formula & space group & functional & remark & result & lab value \\
\hline
VSeSH & Pm & r2SCAN+D3(BJ) & - & strong-absorption edge at α = 10 × 10⁴ cm⁻¹ 2.038 eV; reflectance R at λ = 589 nm 48.04 %; RI at 589 nm 5.428; imaginary refractive index (589 nm) 0.681; RI at 193 nm 0.997; imaginary refractive index (193 nm) 1.872 & - \\
orthorhombic Bi$_{2}$SiO$_{5}$ & Cmc2$_{1}$ & PBEsol & - & strong-absorption edge at α = 10 × 10⁴ cm⁻¹ 4.241 eV; reflectance R at λ = 589 nm 17.22 %; RI at 589 nm 2.419; imaginary refractive index (589 nm) 0.000; RI at 193 nm 2.547; imaginary refractive index (193 nm) 1.464 & - \\
Mg$_{3}$SnSTe$_{3}$ & Cm & OFR2 & - & strong-absorption edge at α = 10 × 10⁴ cm⁻¹ 1.666 eV; reflectance R at λ = 589 nm 38.33 %; RI at 589 nm 3.744; imaginary refractive index (589 nm) 1.333; RI at 193 nm 1.518; imaginary refractive index (193 nm) 2.390 & - \\
NaSbSeS & P2/m & r²SCAN & - & strong-absorption edge at α = 10 × 10⁴ cm⁻¹ 2.178 eV; reflectance R at λ = 589 nm 36.95 %; RI at 589 nm 4.050; imaginary refractive index (589 nm) 0.442; RI at 193 nm 0.534; imaginary refractive index (193 nm) 1.919 & - \\
TlLaInCuCl$_{6}$ & R3 & PBEsol & - & strong-absorption edge at α = 10 × 10⁴ cm⁻¹ 2.272 eV; reflectance R at λ = 589 nm 21.92 %; RI at 589 nm 2.743; imaginary refractive index (589 nm) 0.209; RI at 193 nm 1.835; imaginary refractive index (193 nm) 1.298 & - \\
rutile GeO$_{2}$ & P4$_{2}$/mnm & r²SCAN & - & strong-absorption edge at α = 10 × 10⁴ cm⁻¹ 4.957 eV; reflectance R at λ = 589 nm 11.21 %; RI at 589 nm 2.007; imaginary refractive index (589 nm) 0.000; RI at 193 nm 2.256; imaginary refractive index (193 nm) 0.266 & refractive index = 2.05 (tetragonal, rutile) \\
ordered Hf$_{0.25}$Ti$_{0.25}$Zr$_{0.5}$S$_{2}$ & C2 & LC-ωPBE & - & strong-absorption edge at α = 10 × 10⁴ cm⁻¹ 6.769 eV; reflectance R at λ = 589 nm 15.27 %; RI at 589 nm 2.283; imaginary refractive index (589 nm) 0.000; RI at 193 nm 3.060; imaginary refractive index (193 nm) 0.005 & - \\
Lu$_{2}$NbVO$_{8}$ & I$\bar{4}$m2 & SCAN+rVV10 & - & strong-absorption edge at α = 10 × 10⁴ cm⁻¹ 4.133 eV; reflectance R at λ = 589 nm 14.19 %; RI at 589 nm 2.209; imaginary refractive index (589 nm) 0.000; RI at 193 nm 2.289; imaginary refractive index (193 nm) 1.059 & - \\
Ag$_{3}$PSe$_{4}$ & I$\bar{4}$2m & r²SCAN & - & strong-absorption edge at α = 10 × 10⁴ cm⁻¹ 1.641 eV; reflectance R at λ = 589 nm 25.37 %; RI at 589 nm 2.738; imaginary refractive index (589 nm) 0.837; RI at 193 nm 1.954; imaginary refractive index (193 nm) 1.500 & - \\
MgZn$_{2}$Se$_{2}$Te & Cm & PBE0 & - & strong-absorption edge at α = 10 × 10⁴ cm⁻¹ 4.270 eV; reflectance R at λ = 589 nm 17.23 %; RI at 589 nm 2.420; imaginary refractive index (589 nm) 0.000; RI at 193 nm 3.123; imaginary refractive index (193 nm) 1.957 & - \\
Ag4Hg2SiGeS8 & Pm & HSE12s & - & strong-absorption edge at α = 10 × 10⁴ cm⁻¹ 3.067 eV; reflectance R at λ = 589 nm 22.09 %; RI at 589 nm 2.769; imaginary refractive index (589 nm) 0.104; RI at 193 nm 2.434; imaginary refractive index (193 nm) 1.375 & - \\
Bi$_{3}$Sb$_{5}$O$_{14}$ & P1 & r²SCAN & - & strong-absorption edge at α = 10 × 10⁴ cm⁻¹ 3.375 eV; reflectance R at λ = 589 nm 16.80 %; RI at 589 nm 2.376; imaginary refractive index (589 nm) 0.157; RI at 193 nm 2.312; imaginary refractive index (193 nm) 1.374 & - \\
FeRuAl$_{6}$ & Pmn2$_{1}$ & B1WC & - & strong-absorption edge at α = 10 × 10⁴ cm⁻¹ 1.588 eV; reflectance R at λ = 589 nm 44.44 %; RI at 589 nm 4.657; imaginary refractive index (589 nm) 1.237; RI at 193 nm 1.588; imaginary refractive index (193 nm) 2.836 & - \\
FeSi-type OsSi & P2$_{1}$3 & TM & - & strong-absorption edge at α = 10 × 10⁴ cm⁻¹ 0.947 eV; reflectance R at λ = 589 nm 47.50 %; RI at 589 nm 4.583; imaginary refractive index (589 nm) 1.935; RI at 193 nm 3.218; imaginary refractive index (193 nm) 2.406 & - \\
ordered GeSe$_{0.25}$Te$_{0.75}$ & Pm & r²SCAN & doubtful & strong-absorption edge at α = 10 × 10⁴ cm⁻¹ 0.596 eV & - \\
ordered Cd$_{0.2}$Hg$_{0.2}$Mg$_{0.1}$Zn$_{0.5}$Se & Pm & PBEsol & - & strong-absorption edge at α = 10 × 10⁴ cm⁻¹ 2.245 eV; reflectance R at λ = 589 nm 26.95 %; RI at 589 nm 3.101; RI at 193 nm 2.040; imaginary refractive index (193 nm) 1.788 & - \\
B4C2SeS & I-4 & PBEsol+D3(BJ) & - & strong-absorption edge at α = 10 × 10⁴ cm⁻¹ 3.930 eV; reflectance R at λ = 589 nm 26.27 %; RI at 589 nm 3.103; imaginary refractive index (589 nm) 0.012; RI at 193 nm 3.804; imaginary refractive index (193 nm) 2.612 & - \\
RuAl$_{3}$ & P4$_{2}$/mnm & PBEsol & - & strong-absorption edge at α = 10 × 10⁴ cm⁻¹ 1.029 eV; reflectance R at λ = 589 nm 44.64 %; RI at 193 nm 1.272; imaginary refractive index (193 nm) 2.577 & - \\
KNaCdPbS$_{4}$ & C2 & MS2 & - & strong-absorption edge at α = 10 × 10⁴ cm⁻¹ 2.253 eV; reflectance R at λ = 589 nm 23.89 %; RI at 589 nm 2.902; imaginary refractive index (589 nm) 0.158; RI at 193 nm 1.934; imaginary refractive index (193 nm) 1.453 & - \\
Cs2Rb4Au6Sb3As & Pm & r2SCAN0 & - & strong-absorption edge at α = 10 × 10⁴ cm⁻¹ 2.870 eV; reflectance R at λ = 589 nm 26.61 %; RI at 589 nm 3.131; imaginary refractive index (589 nm) 0.000; RI at 193 nm 1.272; imaginary refractive index (193 nm) 1.647 & - \\
Ba4Si3GeN8 & P-4 & r²SCAN & - & strong-absorption edge at α = 10 × 10⁴ cm⁻¹ 3.358 eV; reflectance R at λ = 589 nm 18.27 %; RI at 589 nm 2.493; imaginary refractive index (589 nm) 0.000; RI at 193 nm 2.527; imaginary refractive index (193 nm) 1.381 & - \\
Na2Sb2SeS3 & Pm & r²SCAN & - & strong-absorption edge at α = 10 × 10⁴ cm⁻¹ 2.232 eV; reflectance R at λ = 589 nm 35.12 %; RI at 589 nm 3.862; imaginary refractive index (589 nm) 0.415; RI at 193 nm 0.908; imaginary refractive index (193 nm) 1.932 & - \\
ordered MgAl$_{0.5}$Ga$_{1.5}$GeN$_{4}$ & Cm & HSE06 & - & strong-absorption edge at α = 10 × 10⁴ cm⁻¹ 4.506 eV; reflectance R at λ = 589 nm 15.15 %; RI at 589 nm 2.273; imaginary refractive index (589 nm) 0.057; RI at 193 nm 2.628; imaginary refractive index (193 nm) 0.473 & - \\
rocksalt CdS & Fm$\bar{3}$m & r2SCAN+rVV10 & - & strong-absorption edge at α = 10 × 10⁴ cm⁻¹ 3.017 eV; reflectance R at λ = 589 nm 26.15 %; RI at 589 nm 3.093; imaginary refractive index (589 nm) 0.000; RI at 193 nm 1.616; imaginary refractive index (193 nm) 1.927 & CdS (greenockite, P63mc): refractive index = 2.5 \\